At the r2SCAN level, InBNSb [R3m, rhombohedral] shows a density of states within about 0.2 eV of the Fermi level of 0.120 states/eV per atom. At the LDA level, D022 tantalum trialuminide (uniaxial [110] strain of +2%, laterally clamped) shows a density of states within about 0.2 eV of the Fermi level of 0.152 states/eV per atom, a mean Fermi velocity of 3.393 10⁵ m/s, an energy relative to the unstrained cell of 6.182 meV/atom and a uniaxial stress, positive in tension of 6.193 GPa. According to RPBE, CoCuAl2 [P4/mmm, tetragonal] has a density of states within about 0.2 eV of the Fermi level of 0.345 states/eV per atom, a mean Fermi velocity of 6.034 10⁵ m/s, a spin polarisation near the Fermi level of 5.29 % and a largest spin moment on one atom of 0.527 μB. At the SCAN level, IrCuAl3 [P3m1, trigonal] shows a density of states within about 0.2 eV of the Fermi level of 0.191 states/eV per atom.